## wurtzite AlN alloyed with Y at 33.3% of the cation sites, film orientation (0001), biaxial strain -2%, one Al32Y16N48 SQS, switching path: uniform, via layered hexagonal
PBEsol results
remark: not checked against measurements
polarization reversal barrier: 409.1 meV per formula unit
ΔE(reversed − initial), same dopant site occupancy: 2.4 meV per formula unit

## bare tetragonal SrTiO3(001), TiO2-ended, ordered monolayer of the alcohol C18H38O (R-OH → RO* + H*, R = octadecyl, H* on a surface anion)
r²SCAN+rVV10 on rev-vdW-DF2 geometries results
remark: not checked against measurements; a small difference, which magnifies errors; at one density or more, protons moved, so the layer isn't quite the equation's product
differential reaction energy per molecule from 3.30 to 4.95 molecules/nm² (negative = favorable): -2.8 eV

## nitrogen substituting for oxygen near the interface of amorphous HfO2 on amorphous In3GaZn2O8, site in the amorphous In3GaZn2O8 film, 6.4 Å off interface 1, bonds to 1 gallium, 2 indium and 1 zinc
r²SCAN results
remark: one site in one model; a metastable level in HSE06; the glass itself may hold the carrier; the same calculation in HSE06 missed its lab check
E_t − E_v (0/-1), a-In3GaZn2O8: 0.92 eV

## the product complex of the gas-phase protolysis Ni(CH2CHCH2)2 + HI → Ni(CH2CHCH2)I + CH3CHCH2, singlet
ωB97X-D3(BJ) results
separation of the hydrogen and carbon atoms between which the reaction forms a bond: 1.10 Å
MBO(H–C) for the bond formed during the reaction: 0.95

## isolated Co adatom on Al(111) with 25% Ir in the top layer
r²SCAN+rVV10 results
remark: a lower site may have been missed; the adatom is metastable, as it's lower once it enters or rearranges the surface; the added element's arrangement is assumed
d_min(adatom–Al) at the lowest-energy adsorption site: 2.42 Å
height above the topmost atom of the clean surface at the most stable adsorption site: 1.73 Å
unsigned Hirshfeld spin moment of the adatom in its ground-state adsorption site: 2.03 μ_B

## wurtzite BeO alloyed with Mg at 4.17% of the cation sites, cell relaxed to zero stress, single Be46Mg2O48 SQS, all units switched together via the layered hexagonal phase
LDA results
remark: not checked against measurements
polarization reversal barrier: 321.4 meV per formula unit
ΔE(reversed − initial), same dopant site occupancy: 0.0 meV per formula unit

## single aluminum adatom supported on monolayer SnS2 in the 1T phase
transition-state theory on r²SCAN+rVV10 results
remark: this method missed its lab check on barriers; a lower route may have been missed; may depend on the cell and k-mesh
adatom hop rate per path along the easy diffusion direction at 25 °C: 4.8e-13 s⁻¹
adatom hop rate per path along the easy diffusion direction at 100 °C: 7.2e-08 s⁻¹
adatom hop rate per path along the easy diffusion direction at 250 °C: 0.058 s⁻¹
adatom hop rate per path along the easy diffusion direction at 400 °C: 110 s⁻¹

## clean (10-10) surface of GaN, surface Ga atom (bonded to 3 N, and to C of the adsorbate; 0.1 Å above the adsorbate-free surface's top heavy atom) beside intact adsorbed CO, adsorbed at a surface density of 1.01 × 10¹⁴ per cm²
PBEsol ΔSCF on r²SCAN+rVV10 geometries results
remark: its lab check passed, but had no case like this
Ga 2p3/2 BE shift from the substrate signal: 0.35 eV

## reaction of HF with Ge(OH)F2–SiH3 (model compound for SiGe) that cleaves the Ge–Si linkage in aqueous solution, 1 M etchant, 3 more waters treated explicitly, associative channel
r²SCAN-D4/SMD//B3LYP-D4 results
remark: this method missed its lab check; ωB97M-V's barriers for Ge and SiGe are far above those from measured etch rates
largest free energy barrier at 25 °C measured from the reactants or any preceding minimum: 165.4 kJ mol⁻¹
log10 of the Eyring rate constant per bond (s⁻¹) at 25 °C and 1 M etchant: -16.2

## isolated slab with 8 metal-atom layers built from bulk ferroelectric Pca21 HfO2 in the (011) orientation, peroxide-type oxygen adsorption on both sides, 3 O per side per 37 Å² cell, polar c-axis
r²SCAN on r²SCAN+rVV10 geometries results
remark: not checked against measurements; includes the effect of the field from its faces' net charge; the bare film is only metastable
chemisorption energy per O from O2 as a peroxo species on the bare film (negative when favoured): 0.479 eV

## corundum (aluminium oxide), As replacing O (AsO), uncharged, spin moment 1 μ_B per defect, 1e20 defects per cm³
HSE06 (partly with r²SCAN force constants) + T-matrix and Boltzmann transport results
remark: the same calculation in r2SCAN missed its lab check; leaves out scattering by the defect's spin or reorientation
average rate of phonon scattering by defects at 2 THz from bond-stiffness changes alone: 2.6 ns⁻¹
average rate of phonon scattering by defects at 3 THz from bond-stiffness changes alone: 19 ns⁻¹
average rate of phonon scattering by defects at 4 THz from bond-stiffness changes alone: 160 ns⁻¹
average rate of phonon scattering by defects at 6 THz from bond-stiffness changes alone: 230 ns⁻¹
average rate of phonon scattering by defects at 8 THz from bond-stiffness changes alone: 190 ns⁻¹
average rate of phonon scattering by defects at 12 THz from bond-stiffness changes alone: 220 ns⁻¹

## amorphous Ga-Zn oxide (Ga:Zn = 1:2), O atom (neighbours Ga at 1.89 Å (which has 4 O), Ga at 1.90 Å (4 O), Zn at 1.97 Å (4 O)), defect-free, quenched sample 5, 1 eV broadening, energy scale calibrated to ZnO's measured peak
r²SCAN with a full core hole results
remark: such values missed their lab check; a learned potential made the glass
O K-edge onset energy (σ = 0.25 Mb): 532.53 eV
intensity-weighted mean energy of the O K-edge absorption (528–548 eV): 538.63 eV
O K-edge NEXAFS peak position (1st of 3): 535.6 eV
photon energy of O K-edge absorption peak 2 of 3: 539.4 eV
energy of the 3rd of 3 peaks in the O K-edge XAS spectrum: 541.6 eV